First-principles data

formula  space group  case  theory  remark  total magnetic moment per atom [μB per atom]
hexagonal NpPd3  P63/mmc  -  DFT (LDA)  -  0.82
monoclinic Ce2Ru2Al2C  C2/m  -1.5% uniaxial deformation along [100], cell otherwise fixed  DFT-r2SCAN  doubtful: the cells may be in different spin or electronic states, so their differences needn't come from the stated change  0.22